Relaxed structures from a DFT study of a free-standing (001) film of 6 cation layers cut from polar orthorhombic (Pca21) Hf0.5Zr0.5O2; polar axis c, Hf and Zr in alternate planes, with 1 × (F⁻ added on the positive face and H⁺ added on the negative face) per 26 Å² cell

They can include metastable forms, forms that only their symmetry keeps from distorting, and reference structures, such as a clean host or a free molecule. Many lattices were held, and may come from another functional. Learned potentials proposed many of the starting structures, and made any amorphous part.

A film (1 F, 1 H, 6 Hf, 24 O and 6 Zr atoms), relaxed in r2SCAN+rVV10:
38
Lattice="5.0381 0 0 -0.0016 5.2489 0 0 0 29.7" pbc="T T F"
F 2.787 3.893 6.981
O 4.737 0.697 7.681
O 0.653 3.143 8.185
Zr 3.882 2.467 8.263
Hf 1.317 4.989 8.293
O 2.385 1.26 9.237
O 2.874 3.935 9.467
O 4.579 2.019 10.247
O 0.519 4.731 10.21
Zr 1.383 2.814 10.625
Hf 3.698 0.18 10.723
O 2.289 1.356 11.867
O 2.74 4 11.947
O 4.622 0.635 12.617
O 0.425 3.273 12.576
Zr 3.705 2.456 13.176
Hf 1.344 5.061 13.192
O 2.304 1.235 14.422
O 2.731 3.879 14.459
O 4.635 1.959 15.094
O 0.373 4.581 15.061
Hf 3.67 0.174 15.702
Zr 1.357 2.788 15.696
O 2.322 1.376 16.955
O 2.735 4.025 16.994
O 4.673 0.672 17.574
O 0.411 3.297 17.594
Zr 3.725 2.464 18.207
Hf 1.307 5.052 18.271
O 2.345 1.248 19.413
O 2.754 3.871 19.513
O 4.734 1.92 20.169
O 0.359 4.575 20.173
Hf 3.581 0.213 20.698
Zr 1.505 2.707 20.776
O 2.454 1.436 21.918
O 2.689 4.121 22.069
H 2.285 4.708 22.719
